First-principles data

formula, space group, method, remark, energy of mixing from Ba2SrPbTe4 and Ba2SrPbS4 in the P2/m structure [meV/atom]
Ba2SrPbTeS3, Pm, LDA (VWN), doubtful: it includes the strain energy of another functional's geometry, 27.23
PbSrBa2Te2S2, "P2/m, #10", HSE06, doubtful: it includes the strain energy of another functional's geometry, 78.23